DFT results

* elemental terbium(10-11) surface [#194]: r2SCAN+rVV10 γ_surf 1.26 J m-2